Calculated properties

## cubic Ag7Tl in Fm-3m, No. 225
SevenNet-0 (machine-learned potential) results
E_f: 0.06 eV atom⁻¹

## trigonal NbW2S5Se in P3m1, No. 156
HSE06 results
remark: doubtful: it includes the strain energy of another functional's geometry
E_f: -0.64 eV atom⁻¹

## W5Al2C3 in R-3m
PET-OMat-S (machine-learned potential) results
E_f: 0.04 eV atom⁻¹

## In4SiS4 in Cc
PBEsol results
E_f: -0.43 eV atom⁻¹

## tetragonal Pb2HfNbO6 in I4mm, No. 107
SevenNet-0 (machine-learned potential) results
E_f: -2.25 eV atom⁻¹

## WSb2 in I4/mcm
SevenNet-l3i5 (machine-learned potential) results
E_f: 0.26 eV atom⁻¹

## BAl3N2P2 in P3m1
PET-MAD-S 1.6 (machine-learned potential) results
E_f: -0.41 eV atom⁻¹

## tetragonal CoCu2 in I4/mmm, No. 139
WC results
remark: doubtful: it includes the strain energy of another functional's geometry
E_f: 0.13 eV atom⁻¹